bare a-InGaZnO4, Si atom (bonded to 3 H and N, and to O of the surface) of intact adsorbed SiH3(NMe2), surface concentration Γ = 0.86 nm⁻²
functional: r2SCAN+rVV10
remark: one small patch, and a learned potential made the glass; at best metastable, as a reacted form is lower
shortest Si–H bond length: 1.49 Å
maximum bond distance r_max(Si–H): 1.61 Å
Si–N bond length: 1.93 Å
bond length between adsorbate Si and surface O: 1.80 Å
Δz above the uppermost heavy atom of the adsorbate-free surface: 0.5 Å

bare CoSi2(111), ending in a Si-Co-Si trilayer, Si atom (in C4H12NSi; bonded to 2 H and N, and to Co of the surface) of reacted SiH3(NEt2) (split into C4H12NSi (on Co and Si) and H (on Co and Si)), coverage 0.91 per nm²
functional: r2SCAN+rVV10
remark: other products may be lower
shortest Si–H bond length: 1.49 Å
maximum bond distance r_max(Si–H): 1.50 Å
Si–N bond length: 1.88 Å
bond length between adsorbate Si and surface Co: 2.25 Å
Δz above the uppermost heavy atom of the adsorbate-free surface: 1.8 Å

bare W(110), Si atom (in H7NSi3; bonded to 3 H and N, and to 2 W of the surface) of reacted trisilylamine (split into H8NSi3 (on W) and H (on W)), coverage 0.88 per nm²
functional: r2SCAN+rVV10
remark: other products may be lower
shortest Si–H bond length: 1.48 Å
maximum bond distance r_max(Si–H): 1.70 Å
Si–N bond length: 1.81 Å
bond length between adsorbate Si and surface W: 2.57 Å
Δz above the uppermost heavy atom of the adsorbate-free surface: 2.0 Å

bare Ge(100) in the p(2×2) buckled-dimer reconstruction, Si atom (in H8NSi3; bonded to 3 H and N; Si-N 1.72 Å) of reacted trisilylamine (split into H8NSi3 (on Ge) and H (on Ge)), surface concentration Γ = 0.78 nm⁻²
functional: r2SCAN+rVV10
remark: other products may be lower
shortest Si–H bond length: 1.48 Å
maximum bond distance r_max(Si–H): 1.54 Å
Δz above the uppermost heavy atom of the adsorbate-free surface: 2.1 Å

Ru(0001), with a quarter layer of O in hcp hollows (2×2), Si atom (bonded to 3 H and Cl) of intact adsorbed SiH3Cl, coverage 0.99 per nm²
functional: r2SCAN+rVV10
remark: at best metastable, as a reacted form is lower
shortest Si–H bond length: 1.47 Å
maximum bond distance r_max(Si–H): 1.48 Å
Si–Cl bond length: 2.11 Å
Δz above the uppermost heavy atom of the adsorbate-free surface: 2.4 Å

amorphous SiO2 with 4.1 OH groups/nm², Si atom (in a molecule with no bond to the surface; bonded to 3 H and N) of intact adsorbed SiH3(NiPr2), surface concentration Γ = 0.69 nm⁻²
functional: r2SCAN+rVV10
remark: one small patch, and a learned potential made the glass; the surface is metastable, as it has a lower form; at best metastable, as a reacted form is lower
shortest Si–H bond length: 1.48 Å
maximum bond distance r_max(Si–H): 1.49 Å
Si–N bond length: 1.76 Å
Δz above the uppermost heavy atom of the adsorbate-free surface: 1.6 Å

adsorbate-free Cu(111), Si atom (bonded to 3 H, and to 2 Cu of the surface) of intact adsorbed Si2H6, surface concentration Γ = 1.14 nm⁻²
functional: r2SCAN+rVV10
remark: partly dissociated, with a bond stretched by over 18%; at best metastable, as a reacted form is lower
shortest Si–H bond length: 1.49 Å
maximum bond distance r_max(Si–H): 1.62 Å
min. Si-Cu bond length (to surface): 2.33 Å
longest adsorbate–surface Si–Cu bond: 2.34 Å
Δz above the uppermost heavy atom of the adsorbate-free surface: 2.0 Å

(OH + H)/Si(100)-(2×1) (one pair per dimer, all OH on one side of the row), Si atom (in SiH3; bonded to 3 H, and to O of the surface) of reacted Si2H6 (split into SiH3 (on Si) and H4OSi (with OH from the slab, with no bond to the surface)), surface concentration Γ = 0.85 nm⁻²
functional: r2SCAN+rVV10
remark: other products may be lower
shortest Si–H bond length: 1.48 Å
maximum bond distance r_max(Si–H): 1.49 Å
bond length between adsorbate Si and surface O: 1.64 Å
Δz above the uppermost heavy atom of the adsorbate-free surface: 1.7 Å

bare TiN(100), Si atom (in H9NSi3; bonded to 2 H and N, and to N of the surface) of reacted trisilylamine (rearranged), coverage 0.86 per nm²
functional: r2SCAN+rVV10
remark: other products may be lower
shortest Si–H bond length: 1.48 Å
maximum bond distance r_max(Si–H): 1.54 Å
Si–N bond length: 1.73 Å
bond length between adsorbate Si and surface N: 1.73 Å
Δz above the uppermost heavy atom of the adsorbate-free surface: 1.8 Å

adsorbate-free Mo(110), Si atom (in SiH2; bonded to 2 H, and to 4 Mo of the surface) of the adsorbed product of the step SiH2Cl* → SiH2* + Cl* (earlier: SiH2Cl2 dissociates at its bond to Cl), surface concentration Γ = 0.89 nm⁻²
functional: r2SCAN+rVV10
remark: the product may have lower forms
shortest Si–H bond length: 1.49 Å
maximum bond distance r_max(Si–H): 1.71 Å
min. Si-Mo bond length (to surface): 2.47 Å
longest adsorbate–surface Si–Mo bond: 2.91 Å
Δz above the uppermost heavy atom of the adsorbate-free surface: 1.9 Å

adsorbate-free Co(0001), Si atom (in H5NSi3; bonded to 2 H and N, and to 3 Co of the surface; one of 2 alike) of reacted trisilylamine (split into H8NSi3 (on Co) and H (on Co)), surface concentration Γ = 1.19 nm⁻²
functional: r2SCAN+rVV10
remark: other products may be lower
shortest Si–H bond length: 1.48 Å
maximum bond distance r_max(Si–H): 1.60 Å
Si–N bond length: 1.78 Å
min. Si-Co bond length (to surface): 2.27 Å
longest adsorbate–surface Si–Co bond: 2.51 Å
Δz above the uppermost heavy atom of the adsorbate-free surface: 1.9 Å

clean MgO(100) slab, Si atom (in H9NSi3; bonded to 2 H and N, and to O of the surface) of reacted trisilylamine (rearranged), surface concentration Γ = 0.71 nm⁻²
functional: r2SCAN+rVV10
remark: other products may be lower
shortest Si–H bond length: 1.48 Å
maximum bond distance r_max(Si–H): 1.51 Å
Si–N bond length: 1.70 Å
bond length between adsorbate Si and surface O: 1.68 Å
Δz above the uppermost heavy atom of the adsorbate-free surface: 1.9 Å

NiSi(010) (clean surface, Pnma indexing, b = shortest axis), Si atom (in SiH3; bonded to 3 H, and to 2 Ni and Si of the surface) of reacted SiH3Cl (split into SiH3 (on Ni and Si) and Cl (on Si)), surface concentration Γ = 0.89 nm⁻²
functional: r2SCAN+rVV10
remark: the thin slab distorts; the surface is metastable, as it has a lower form; other products may be lower
shortest Si–H bond length: 1.49 Å
maximum bond distance r_max(Si–H): 1.65 Å
min. Si-Ni bond length (to surface): 2.32 Å
longest adsorbate–surface Si–Ni bond: 2.48 Å
Si–Si bond distance to the substrate surface: 2.34 Å
Δz above the uppermost heavy atom of the adsorbate-free surface: 1.7 Å

clean AlN(10-10) slab, Si atom (in SiH3; bonded to 3 H, and to N of the surface) of reacted SiH4 (split into SiH3 (on N) and H (on Al)), surface concentration Γ = 1.08 nm⁻²
functional: r2SCAN+rVV10
remark: other products may be lower
shortest Si–H bond length: 1.47 Å
maximum bond distance r_max(Si–H): 1.57 Å
bond length between adsorbate Si and surface N: 1.72 Å
Δz above the uppermost heavy atom of the adsorbate-free surface: 1.7 Å